Simulation summary

At the r2SCAN+D3(BJ) level, SrLi2GeS2Se2 (space group C2) shows a mean electronic relative permittivity of 4.908 and a long-wavelength refractive index (mean over directions) of 2.215.

At the PBEsol level, ordered Cd0.4Zn0.6Te (space group R3m) (remark: doubtful) shows a mean electronic relative permittivity of 9.009, a mean lattice thermal conductivity at 300 K of 4.252 W/(m K), a lattice thermal conductivity across the c axis at 300 K of 4.678 W/(m K), a lattice thermal conductivity along the c axis at 300 K of 3.401 W/(m K), a mean lattice thermal conductivity at 300 K with a single isotope of each element of 4.342 W/(m K) and a long-wavelength refractive index (mean over directions) of 3.001.